DFT results

| crystal | symmetry | functional | heat of formation [eV per atom] |
|---|---|---|---|
| Au2ZnGa3 | Pn-3m | HSE06 | -0.22 |